Calculated properties

Calculations on the gas-phase silylation Ru(CH2CHCH2)2(cod) + SiH4 → Ru(CH2CHCH2)(SiH3)(cod) + CH3CHCH2 (cod: 1,5-cyclooctadiene) with transition-state theory with Eckart tunneling on r2SCAN-D4//ωB97X-D3(BJ) (remark: not checked against measurements; part of the path wasn't followed, so the barrier may be higher) yield a log10 of the bimolecular rate constant in cm³/(molecule·s) at 100 °C (high-pressure limit) of -23.8, a log10 of the bimolecular rate constant in cm³/(molecule·s) at 200 °C (high-pressure limit) of -21.4, a log10 of the bimolecular rate constant in cm³/(molecule·s) at 300 °C (high-pressure limit) of -19.9 and a log10 of the bimolecular rate constant in cm³/(molecule·s) at 400 °C (high-pressure limit) of -18.8. Calculations on the abstraction reaction ReCl5 + CH3 → ReCl4 + CH3Cl in the gas phase with transition-state theory with Eckart tunneling on r2SCAN-D4//ωB97X-D3(BJ) (remark: not checked against measurements; strong spin-orbit coupling is left out) yield a log10 of the bimolecular rate constant in cm³/(molecule·s) at 100 °C (high-pressure limit) of -11.1, a log10 of the bimolecular rate constant in cm³/(molecule·s) at 200 °C (high-pressure limit) of -11.3, a log10 of the bimolecular rate constant in cm³/(molecule·s) at 300 °C (high-pressure limit) of -11.4 and a log10 of the bimolecular rate constant in cm³/(molecule·s) at 400 °C (high-pressure limit) of -11.4. With transition-state theory with Eckart tunneling on PBE0-D3(BJ)//ωB97X-D3(BJ), we obtain for the bimolecular gas-phase exchange SnH(CH3)3 + AlH3 → SnH2(CH3)2 + AlH2(CH3) (remark: not checked against measurements) a log10 of the bimolecular rate constant in cm³/(molecule·s) at 100 °C (high-pressure limit) of -16.0, a log10 of the bimolecular rate constant in cm³/(molecule·s) at 200 °C (high-pressure limit) of -15.5, a log10 of the bimolecular rate constant in cm³/(molecule·s) at 300 °C (high-pressure limit) of -15.2 and a log10 of the bimolecular rate constant in cm³/(molecule·s) at 400 °C (high-pressure limit) of -14.9. Calculations on the gas-phase protolysis Mo(CH2CHCH2)Cp(CO)2 + CH3CH(CH3)OH → Mo(CH3CH(CH3)O)Cp(CO)2 + CH3CHCH2 with transition-state theory with Eckart tunneling on ωB97M-V//ωB97X-D3(BJ) (remark: this method missed its lab check on rates) yield a log10 of the bimolecular rate constant in cm³/(molecule·s) at 100 °C (high-pressure limit) of -28.4, a log10 of the bimolecular rate constant in cm³/(molecule·s) at 200 °C (high-pressure limit) of -25.8, a log10 of the bimolecular rate constant in cm³/(molecule·s) at 300 °C (high-pressure limit) of -24.0 and a log10 of the bimolecular rate constant in cm³/(molecule·s) at 400 °C (high-pressure limit) of -22.7. Calculations on the gas-phase reaction Ga(C2H5)3 + CH3SH → Ga(C2H5)2(CH3S) + C2H6 with transition-state theory with Eckart tunneling on PBE0-D3(BJ)//ωB97X-D3(BJ) (remark: the same calculation in ωB97M-V missed its lab check on rates) yield a log10 of the bimolecular rate constant in cm³/(molecule·s) at 100 °C (high-pressure limit) of -17.7, a log10 of the bimolecular rate constant in cm³/(molecule·s) at 200 °C (high-pressure limit) of -17.1, a log10 of the bimolecular rate constant in cm³/(molecule·s) at 300 °C (high-pressure limit) of -16.7 and a log10 of the bimolecular rate constant in cm³/(molecule·s) at 400 °C (high-pressure limit) of -16.4. Calculations on the gas-phase insertion reaction of GeH2 with Ta(CH3)3Cl2 giving Ta(GeH2CH3)(CH3)2Cl2 with transition-state theory with Eckart tunneling on ωB97M-V//ωB97X-D3(BJ) (remark: this method missed its lab check on rates; part of the path wasn't followed, so the barrier may be higher; overstated, as the saddle lies below the reactants; may be far slower at low pressure) yield a log10 of the bimolecular rate constant in cm³/(molecule·s) at 100 °C (high-pressure limit) of -12.8, a log10 of the bimolecular rate constant in cm³/(molecule·s) at 200 °C (high-pressure limit) of -13.0, a log10 of the bimolecular rate constant in cm³/(molecule·s) at 300 °C (high-pressure limit) of -13.1 and a log10 of the bimolecular rate constant in cm³/(molecule·s) at 400 °C (high-pressure limit) of -13.1. Calculations on the gas-phase protolysis Ti(N(CH3)2)2Cl2 + HCl → Ti(N(CH3)2)Cl3 + HN(CH3)2 with transition-state theory with Eckart tunneling on ωB97M-V//ωB97X-D3(BJ) (remark: this method missed its lab check on rates; overstated, as the saddle lies below the reactants) yield a log10 of the bimolecular rate constant in cm³/(molecule·s) at 100 °C (high-pressure limit) of -12.6, a log10 of the bimolecular rate constant in cm³/(molecule·s) at 200 °C (high-pressure limit) of -12.7, a log10 of the bimolecular rate constant in cm³/(molecule·s) at 300 °C (high-pressure limit) of -12.8 and a log10 of the bimolecular rate constant in cm³/(molecule·s) at 400 °C (high-pressure limit) of -12.9. Calculations on the silylation channel of the gas-phase MoO2F2 + Si2Cl6 reaction leading to MoO2(SiCl3)F + SiCl3F with transition-state theory with Eckart tunneling on PBE0-D3(BJ)//ωB97X-D3(BJ) (remark: not checked against measurements) yield a log10 of the bimolecular rate constant in cm³/(molecule·s) at 100 °C (high-pressure limit) of -42.7, a log10 of the bimolecular rate constant in cm³/(molecule·s) at 200 °C (high-pressure limit) of -37.0, a log10 of the bimolecular rate constant in cm³/(molecule·s) at 300 °C (high-pressure limit) of -33.2 and a log10 of the bimolecular rate constant in cm³/(molecule·s) at 400 °C (high-pressure limit) of -30.5. Calculations on the gas-phase protolysis SiHCl2N(CH3)2 + HCl → SiCl3N(CH3)2 + H2 with transition-state theory with Eckart tunneling on PBE0-D3(BJ)//ωB97X-D3(BJ) (remark: the same calculation in ωB97M-V missed its lab check on rates) yield a log10 of the bimolecular rate constant in cm³/(molecule·s) at 100 °C (high-pressure limit) of -33.0, a log10 of the bimolecular rate constant in cm³/(molecule·s) at 200 °C (high-pressure limit) of -28.9, a log10 of the bimolecular rate constant in cm³/(molecule·s) at 300 °C (high-pressure limit) of -26.2 and a log10 of the bimolecular rate constant in cm³/(molecule·s) at 400 °C (high-pressure limit) of -24.3. Calculations on the gas-phase reaction ZrClI3 + HI → ZrI4 + HCl with transition-state theory with Eckart tunneling on ωB97M-V//ωB97X-D3(BJ) (remark: this method missed its lab check on rates) yield a log10 of the bimolecular rate constant in cm³/(molecule·s) at 100 °C (high-pressure limit) of -20.0, a log10 of the bimolecular rate constant in cm³/(molecule·s) at 200 °C (high-pressure limit) of -18.6, a log10 of the bimolecular rate constant in cm³/(molecule·s) at 300 °C (high-pressure limit) of -17.7 and a log10 of the bimolecular rate constant in cm³/(molecule·s) at 400 °C (high-pressure limit) of -17.0. Calculations on gas-phase oxidative addition of CH3OH at Ru(cod)(CO)2 to form RuH(CH3O)(cod)(CO)2 (cod: 1,5-cyclooctadiene) with transition-state theory with Eckart tunneling on r2SCAN-D4//ωB97X-D3(BJ) (remark: the same calculation in ωB97M-V missed its lab check on rates; may be far slower at low pressure) yield a log10 of the bimolecular rate constant in cm³/(molecule·s) at 100 °C (high-pressure limit) of -23.4, a log10 of the bimolecular rate constant in cm³/(molecule·s) at 200 °C (high-pressure limit) of -21.8, a log10 of the bimolecular rate constant in cm³/(molecule·s) at 300 °C (high-pressure limit) of -20.7 and a log10 of the bimolecular rate constant in cm³/(molecule·s) at 400 °C (high-pressure limit) of -19.8. Calculations on the gas-phase ligand exchange RuHF4 + SiH4 → RuH2F3 + SiH3F with transition-state theory with Eckart tunneling on PW6B95-D3(BJ)//ωB97X-D3(BJ) (remark: not checked against measurements; needs a change of spin, so may be far slower) yield a log10 k_inf (quartet channel, T = 100 °C, k_inf in cm3 molecule-1 s-1) of -18.4, a log10 k_inf (quartet channel, T = 200 °C, k_inf in cm3 molecule-1 s-1) of -17.2, a log10 k_inf (quartet channel, T = 300 °C, k_inf in cm3 molecule-1 s-1) of -16.4 and a log10 k_inf (quartet channel, T = 400 °C, k_inf in cm3 molecule-1 s-1) of -15.8. Calculations on the homogeneous gas reaction of IrCl(CO)3 with N2O yielding IrOCl(CO)3 and N2 by transfer of an oxygen atom with transition-state theory with Eckart tunneling on CCSD(T)//ωB97X-D3(BJ) (remark: the same calculation in ωB97M-V missed its lab check on rates; part of the path wasn't followed, so the barrier may be higher; a far lower saddle may exist; its basis overbinds saddles with such heavy atoms, so the barrier is probably too low) yield a log10 of the bimolecular rate constant in cm³/(molecule·s) at 100 °C (high-pressure limit) of -37.9, a log10 of the bimolecular rate constant in cm³/(molecule·s) at 200 °C (high-pressure limit) of -32.6, a log10 of the bimolecular rate constant in cm³/(molecule·s) at 300 °C (high-pressure limit) of -29.1 and a log10 of the bimolecular rate constant in cm³/(molecule·s) at 400 °C (high-pressure limit) of -26.6. With transition-state theory with Eckart tunneling on ωB97M-V//ωB97X-D3(BJ), we obtain for the gas-phase protolysis Sn(CH3O)2(CH3)2 + CH3OH → Sn(CH3O)3(CH3) + CH4 (remark: this method missed its lab check on rates) a log10 of the bimolecular rate constant in cm³/(molecule·s) at 100 °C (high-pressure limit) of -31.5, a log10 of the bimolecular rate constant in cm³/(molecule·s) at 200 °C (high-pressure limit) of -28.1, a log10 of the bimolecular rate constant in cm³/(molecule·s) at 300 °C (high-pressure limit) of -25.7 and a log10 of the bimolecular rate constant in cm³/(molecule·s) at 400 °C (high-pressure limit) of -24.0. With transition-state theory with Eckart tunneling on ωB97M-V//ωB97X-D3(BJ), we obtain for the gas-phase reaction of Pt(CH3)2(CO) with SiH2Cl2 giving the oxidative-addition product Pt(SiH2Cl)(CH3)2Cl(CO) (remark: this method missed its lab check on rates; overstated, as the saddle lies below the reactants; may be far slower at low pressure) a log10 of the bimolecular rate constant in cm³/(molecule·s) at 100 °C (high-pressure limit) of -13.5, a log10 of the bimolecular rate constant in cm³/(molecule·s) at 200 °C (high-pressure limit) of -14.0, a log10 of the bimolecular rate constant in cm³/(molecule·s) at 300 °C (high-pressure limit) of -14.2 and a log10 of the bimolecular rate constant in cm³/(molecule·s) at 400 °C (high-pressure limit) of -14.4. Calculations on the gas-phase oxidative addition Ru(PF3)4 + HCl → RuHCl(PF3)4 with transition-state theory with Eckart tunneling on PW6B95-D3(BJ)//ωB97X-D3(BJ) (remark: the same calculation in ωB97M-V missed its lab check on rates; overstated, as the saddle lies below the reactants; may be far slower at low pressure) yield a log10 of the bimolecular rate constant in cm³/(molecule·s) at 100 °C (high-pressure limit) of -9.6, a log10 of the bimolecular rate constant in cm³/(molecule·s) at 200 °C (high-pressure limit) of -10.1, a log10 of the bimolecular rate constant in cm³/(molecule·s) at 300 °C (high-pressure limit) of -10.6 and a log10 of the bimolecular rate constant in cm³/(molecule·s) at 400 °C (high-pressure limit) of -11.0. Calculations on the gas-phase reaction Mo(OH)3F3 + H2O → Mo(OH)4F2 + HF with transition-state theory with Eckart tunneling on r2SCAN-D4//ωB97X-D3(BJ) (remark: the same calculation in ωB97M-V missed its lab check on rates) yield a log10 of the bimolecular rate constant in cm³/(molecule·s) at 100 °C (high-pressure limit) of -19.5, a log10 of the bimolecular rate constant in cm³/(molecule·s) at 200 °C (high-pressure limit) of -18.4, a log10 of the bimolecular rate constant in cm³/(molecule·s) at 300 °C (high-pressure limit) of -17.6 and a log10 of the bimolecular rate constant in cm³/(molecule·s) at 400 °C (high-pressure limit) of -17.1. With transition-state theory with Eckart tunneling on PW6B95-D3(BJ)//ωB97X-D3(BJ), we obtain for the gas-phase protolysis Rh(CH2CHCH2)3 + PH3 → Rh(CH2CHCH2)2(PH2) + CH3CHCH2 (remark: the same calculation in ωB97M-V missed its lab check on rates) a log10 of the bimolecular rate constant in cm³/(molecule·s) at 100 °C (high-pressure limit) of -19.5, a log10 of the bimolecular rate constant in cm³/(molecule·s) at 200 °C (high-pressure limit) of -18.5, a log10 of the bimolecular rate constant in cm³/(molecule·s) at 300 °C (high-pressure limit) of -17.7 and a log10 of the bimolecular rate constant in cm³/(molecule·s) at 400 °C (high-pressure limit) of -17.1. With transition-state theory with Eckart tunneling on r2SCAN-D4//ωB97X-D3(BJ), we obtain for the gas-phase abstraction Ru(Me-amd)2(CO)2 + OH → Ru(CH3NC(CH2)NCH3)(Me-amd)(CO)2 + H2O (Me-amd: N,N'-dimethylacetamidinate) (remark: not checked against measurements) a log10 of the bimolecular rate constant in cm³/(molecule·s) at 100 °C (high-pressure limit) of -9.4, a log10 of the bimolecular rate constant in cm³/(molecule·s) at 200 °C (high-pressure limit) of -9.8, a log10 of the bimolecular rate constant in cm³/(molecule·s) at 300 °C (high-pressure limit) of -10.3 and a log10 of the bimolecular rate constant in cm³/(molecule·s) at 400 °C (high-pressure limit) of -10.6. With transition-state theory with Eckart tunneling on r2SCAN-D4//ωB97X-D3(BJ), we obtain for the gas-phase abstraction MoO2(acac)2 + OH → MoO2(CH3C(O)CHC(CH2)O)(acac) + H2O (acac: acetylacetonate) (remark: not checked against measurements; overstated, as the saddle lies below the reactants) a log10 of the bimolecular rate constant in cm³/(molecule·s) at 100 °C (high-pressure limit) of -9.4, a log10 of the bimolecular rate constant in cm³/(molecule·s) at 200 °C (high-pressure limit) of -9.9, a log10 of the bimolecular rate constant in cm³/(molecule·s) at 300 °C (high-pressure limit) of -10.4 and a log10 of the bimolecular rate constant in cm³/(molecule·s) at 400 °C (high-pressure limit) of -10.8. With transition-state theory with Eckart tunneling on ωB97M-V//ωB97X-D3(BJ), we obtain for the gas-phase silylation Co(Me-amd)2 + SiH4 → Co(Me-amd)(SiH3) + HMe-amd (HMe-amd: N,N'-dimethylacetamidine, Me-amd: N,N'-dimethylacetamidinate) (remark: not checked against measurements) a log10 of the bimolecular rate constant in cm³/(molecule·s) at 100 °C (high-pressure limit) of -25.7, a log10 of the bimolecular rate constant in cm³/(molecule·s) at 200 °C (high-pressure limit) of -22.8, a log10 of the bimolecular rate constant in cm³/(molecule·s) at 300 °C (high-pressure limit) of -21.0 and a log10 of the bimolecular rate constant in cm³/(molecule·s) at 400 °C (high-pressure limit) of -19.6. Calculations on the gas-phase abstraction Rh(C2H4)2(acac) + NH2 → Rh(CH3C(O)CHC(CH2)O)(C2H4)2 + NH3 (acac: acetylacetonate) with transition-state theory with Eckart tunneling on ωB97M-V//ωB97X-D3(BJ) (remark: not checked against measurements) yield a log10 of the bimolecular rate constant in cm³/(molecule·s) at 100 °C (high-pressure limit) of -16.4, a log10 of the bimolecular rate constant in cm³/(molecule·s) at 200 °C (high-pressure limit) of -15.8, a log10 of the bimolecular rate constant in cm³/(molecule·s) at 300 °C (high-pressure limit) of -15.4 and a log10 of the bimolecular rate constant in cm³/(molecule·s) at 400 °C (high-pressure limit) of -15.0. Calculations on the gas-phase reaction Ti(CH3)Cl3 + HI → Ti(CH3)Cl2I + HCl with transition-state theory with Eckart tunneling on PW6B95-D3(BJ)//ωB97X-D3(BJ) (remark: the same calculation in ωB97M-V missed its lab check on rates) yield a log10 of the bimolecular rate constant in cm³/(molecule·s) at 100 °C (high-pressure limit) of -20.5, a log10 of the bimolecular rate constant in cm³/(molecule·s) at 200 °C (high-pressure limit) of -18.9, a log10 of the bimolecular rate constant in cm³/(molecule·s) at 300 °C (high-pressure limit) of -17.8 and a log10 of the bimolecular rate constant in cm³/(molecule·s) at 400 °C (high-pressure limit) of -17.0. Calculations on the gas-phase reaction SiClI(CH3)2 + HI → SiClI2CH3 + CH4 with transition-state theory with Eckart tunneling on PW6B95-D3(BJ)//ωB97X-D3(BJ) (remark: the same calculation in ωB97M-V missed its lab check on rates) yield a log10 of the bimolecular rate constant in cm³/(molecule·s) at 100 °C (high-pressure limit) of -38.5, a log10 of the bimolecular rate constant in cm³/(molecule·s) at 200 °C (high-pressure limit) of -33.3, a log10 of the bimolecular rate constant in cm³/(molecule·s) at 300 °C (high-pressure limit) of -29.9 and a log10 of the bimolecular rate constant in cm³/(molecule·s) at 400 °C (high-pressure limit) of -27.5. With transition-state theory with Eckart tunneling on PW6B95-D3(BJ)//ωB97X-D3(BJ), we obtain for the bimolecular gas-phase exchange SiF4 + SiH(CH3)3 → SiHF3 + SiF(CH3)3 (remark: not checked against measurements) a log10 of the bimolecular rate constant in cm³/(molecule·s) at 100 °C (high-pressure limit) of -33.3, a log10 of the bimolecular rate constant in cm³/(molecule·s) at 200 °C (high-pressure limit) of -29.2, a log10 of the bimolecular rate constant in cm³/(molecule·s) at 300 °C (high-pressure limit) of -26.5 and a log10 of the bimolecular rate constant in cm³/(molecule·s) at 400 °C (high-pressure limit) of -24.6. Calculations on the gas-phase ligand exchange MoO2(acac)2 + SiH2I2 → MoO2(acac)I + SiH2IOC(CH3)(CHC(CH3)(O)) (acac: acetylacetonate) with transition-state theory with Eckart tunneling on PW6B95-D3(BJ)//ωB97X-D3(BJ) (remark: not checked against measurements; a far lower saddle may exist) yield a log10 of the bimolecular rate constant in cm³/(molecule·s) at 100 °C (high-pressure limit) of -20.2, a log10 of the bimolecular rate constant in cm³/(molecule·s) at 200 °C (high-pressure limit) of -19.5, a log10 of the bimolecular rate constant in cm³/(molecule·s) at 300 °C (high-pressure limit) of -19.0 and a log10 of the bimolecular rate constant in cm³/(molecule·s) at 400 °C (high-pressure limit) of -18.6. Calculations on the gas-phase reaction of TiF4 with CH3C(O)OH to form Ti(CH3C(O)O)F3 by proton transfer and HF elimination with transition-state theory with Eckart tunneling on r2SCAN-D4//ωB97X-D3(BJ) (remark: the same calculation in ωB97M-V missed its lab check on rates) yield a log10 of the bimolecular rate constant in cm³/(molecule·s) at 100 °C (high-pressure limit) of -16.0, a log10 of the bimolecular rate constant in cm³/(molecule·s) at 200 °C (high-pressure limit) of -15.6, a log10 of the bimolecular rate constant in cm³/(molecule·s) at 300 °C (high-pressure limit) of -15.4 and a log10 of the bimolecular rate constant in cm³/(molecule·s) at 400 °C (high-pressure limit) of -15.1. Calculations on the bimolecular gas-phase exchange PtCl2(CO)2 + Ga(CH3)3 → Pt(CH3)Cl(CO)2 + Ga(CH3)2Cl with transition-state theory with Eckart tunneling on PBE0-D3(BJ)//ωB97X-D3(BJ) (remark: not checked against measurements) yield a log10 of the bimolecular rate constant in cm³/(molecule·s) at 100 °C (high-pressure limit) of -20.1, a log10 of the bimolecular rate constant in cm³/(molecule·s) at 200 °C (high-pressure limit) of -19.1, a log10 of the bimolecular rate constant in cm³/(molecule·s) at 300 °C (high-pressure limit) of -18.4 and a log10 of the bimolecular rate constant in cm³/(molecule·s) at 400 °C (high-pressure limit) of -17.9. With transition-state theory with Eckart tunneling on PBE0-D3(BJ)//ωB97X-D3(BJ), we obtain for the gas-phase abstraction Ti(N(CH3)2)2Cl2 + OH → Ti(CH3NCH2)(N(CH3)2)Cl2 + H2O (remark: not checked against measurements; in ωB97M-V at 300 °C it's limited by collisions, so only an upper bound; overstated, as the saddle lies below the reactants) a log10 of the bimolecular rate constant in cm³/(molecule·s) at 100 °C (high-pressure limit) of -9.3, a log10 of the bimolecular rate constant in cm³/(molecule·s) at 200 °C (high-pressure limit) of -9.2, a log10 of the bimolecular rate constant in cm³/(molecule·s) at 300 °C (high-pressure limit) of -9.2 and a log10 of the bimolecular rate constant in cm³/(molecule·s) at 400 °C (high-pressure limit) of -9.1. Calculations on the gas-phase ligand exchange WH2F4 + SiH4 → WH3F3 + SiH3F with transition-state theory with Eckart tunneling on PBE0-D3(BJ)//ωB97X-D3(BJ) (remark: not checked against measurements; a structure keeps a stray imaginary mode) yield a log10 of the bimolecular rate constant in cm³/(molecule·s) at 100 °C (high-pressure limit) of -16.1, a log10 of the bimolecular rate constant in cm³/(molecule·s) at 200 °C (high-pressure limit) of -15.5, a log10 of the bimolecular rate constant in cm³/(molecule·s) at 300 °C (high-pressure limit) of -15.1 and a log10 of the bimolecular rate constant in cm³/(molecule·s) at 400 °C (high-pressure limit) of -14.8. Calculations on the bimolecular gas-phase exchange RuOF4 + TiCl4 → RuOClF3 + TiCl3F with transition-state theory with Eckart tunneling on CCSD(T)//ωB97X-D3(BJ) (remark: not checked against measurements; its basis overbinds saddles with such heavy atoms, so the barrier is probably too low) yield a log10 of the bimolecular rate constant in cm³/(molecule·s) at 100 °C (high-pressure limit) of -15.6, a log10 of the bimolecular rate constant in cm³/(molecule·s) at 200 °C (high-pressure limit) of -15.4, a log10 of the bimolecular rate constant in cm³/(molecule·s) at 300 °C (high-pressure limit) of -15.2 and a log10 of the bimolecular rate constant in cm³/(molecule·s) at 400 °C (high-pressure limit) of -15.0. With transition-state theory with Eckart tunneling on PBE0-D3(BJ)//ωB97X-D3(BJ), we obtain for the gas-phase reaction of Ga(C2H5)3 with CH3C(O)OH to form Ga(CH3C(O)O)(C2H5)2 by proton transfer and C2H6 elimination (remark: the same calculation in ωB97M-V missed its lab check on rates; overstated, as the saddle lies below the reactants) a log10 of the bimolecular rate constant in cm³/(molecule·s) at 100 °C (high-pressure limit) of -10.1, a log10 of the bimolecular rate constant in cm³/(molecule·s) at 200 °C (high-pressure limit) of -11.2, a log10 of the bimolecular rate constant in cm³/(molecule·s) at 300 °C (high-pressure limit) of -11.9 and a log10 of the bimolecular rate constant in cm³/(molecule·s) at 400 °C (high-pressure limit) of -12.4.